First-principles data

According to r2SCAN, Ba₅SrIr₄O₁₈ (C2) has a bulk modulus of 80 GPa.

At the r2SCAN+rVV10 level, In₂BiSe (P4/mmm) shows a bulk modulus of 56 GPa.

According to r2SCAN, parkerite-type Rh₃Bi₂Se₂ has a bulk modulus of 54 GPa.

According to r2SCAN, MgHf₃O (Cmcm) has a bulk modulus of 118 GPa.